{"formula": "4H-CSi", "case": "(C_i + C_i) complex, net spin 0 μB at charge +2 and 1 μB at charge +1", "xc": "HSE06", "remark": "such values missed their lab check", "PL FWHM (0 K, electron capture, initial charge +2) [eV]": 0.58}
{"formula": "diamond cubic Si", "sg": "Fd-3m", "case": "In on Si's site next to Zn on Si's site, net spin 1 μB at charge 0 and 0 μB at charge -1", "xc": "HSE06", "remark": "such values missed their lab check", "PL FWHM (0 K, electron capture, initial charge 0) [eV]": 0.10, "luminescence band width at 0 K for capture of a hole by the defect with charge -1 [eV]": 0.05}
{"formula": "2H-AlN", "case": "Au_Al defect, net spin 2 μB at charge +2 and 3 μB at charge +1", "xc": "DD-r2SCAN", "remark": "such values missed their lab check", "PL FWHM (0 K, electron capture, initial charge +2) [eV]": 0.47}
{"formula": "monoclinic O2Zr", "sg": "P2_1/c, #14", "case": "Zr_i defect, net spin 1 μB at charge +3 and 0 μB at charge +2", "xc": "HSE06", "remark": "such values missed their lab check", "PL FWHM (0 K, electron capture, initial charge +3) [eV]": 0.43}
{"formula": "baddeleyite-type HfO2", "case": "(v_O + v_O) complex, on the O site with 4 Hf neighbours at a mean 2.20 Å and the O site with 3 Hf neighbours at a mean 2.08 Å, net spin 0 μB at charge +2 and 1 μB at charge +1, in a metastable form at charge +2", "xc": "r2SCAN", "remark": "the pair isn't bound at some charges; such values missed their lab check", "PL FWHM (0 K, electron capture, initial charge +2) [eV]": 0.43}
{"formula": "HfO4Zr", "sg": "Pc, #7", "case": "Y_Zr defect, net spin 2 μB at charge +1 and 1 μB at charge 0", "xc": "HISS", "remark": "the same atoms are lower as another defect; such values missed their lab check", "PL FWHM (0 K, electron capture, initial charge +1) [eV]": 0.56}
{"formula": "cubic AsGa", "case": "Mo_Ga defect, net spin 2 μB at charge +1 and 1 μB at charge 0", "xc": "DD-r2SCAN", "remark": "the spin is unsure; such values missed their lab check", "PL FWHM (0 K, electron capture, initial charge +1) [eV]": 0.10, "luminescence band width at 0 K for capture of a hole by the defect with charge 0 [eV]": 0.09}
{"formula": "wurtzite GaN", "case": "(Li_Ga + F_i) complex, net spin 1 μB at charge -2 and 0 μB at charge -3", "xc": "HSE06", "remark": "the pair isn't bound at some charges; such values missed their lab check", "luminescence band width at 0 K for capture of a hole by the defect with charge -3 [eV]": 0.44}